Computed values

Task: estimate the PBE result for CaVO3 in Pm-3m (on the lattice of CaSnO3).
Answer: net moment 0.20 μB per atom

Task: estimate the MACE-MPA-0 (machine-learned potential) result for Sn2CGe in R3m, No. 160 ((0001) plane strained biaxially by +0.75%).
Answer: energy relative to the unstrained cell 0.799 meV/atom and mean in-plane stress, positive in tension 0.770 GPa